amorphous In-Ga-Zn oxide (In:Ga:Zn = 4:1:1), O atom (bonded to 4 In; 3.84 Å from the defect) at interstitial H (charge +1; as a hydroxyl; nearest metals Zn at 2.3 Å, In at 2.6 Å, Ga at 2.7 Å, In at 2.7 Å and In at 2.9 Å) by LAK on r²SCAN geometries (remark: such values missed their lab check; a learned potential made the glass; includes a lasting rearrangement of the glass) -> quadrupole coupling C_Q of ¹⁷O -1.09 MHz
amorphous In-Ga-Zn oxide (In:Ga:Zn = 1:1:4), O atom (bonded to 1 In and 3 Zn; 3.15 Å from the defect) at an O vacancy holding one H (charge -1; as H on metal; the missing O was bonded to 4 Zn; nearest metals Zn at 1.9 Å, Zn at 2.1 Å, Zn at 2.1 Å, Zn at 2.8 Å and Zn at 3.0 Å) by r2SCAN meta-GGA (remark: such values missed their lab check; a learned potential made the glass; it may ionize in a larger cell; metals trap two of the electrons, and in HSE06 such forms are almost never as stable as charge +1; the sign means little, as η is near 1) -> quadrupole coupling C_Q of ¹⁷O -3.58 MHz, field-gradient asymmetry η 0.91
amorphous InGaZnO4 (cooled at 270 K/ps), O atom (bonded to 1 In, 1 Ga and 2 Zn at 1.93 to 2.19 Å), defect-free, quenched sample 1 by r2SCAN meta-GGA (remark: such values missed their lab check; a learned potential made the glass) -> quadrupole coupling C_Q of ¹⁷O 1.28 MHz, field-gradient asymmetry η 0.76
amorphous In-Ga-Zn-O (In:Ga:Zn = 1:1:2), O atom (bonded to 2 Ga and 1 Zn; 2.77 Å from the defect) at interstitial H (charge -1; as H on metal; nearest metals Zn at 1.6 Å, Zn at 1.9 Å, Zn at 2.6 Å, Ga at 2.8 Å and Zn at 3.2 Å) by LAK on r²SCAN geometries (remark: such values missed their lab check; a learned potential made the glass; usually not the lowest form at this charge) -> quadrupole coupling C_Q of ¹⁷O -4.15 MHz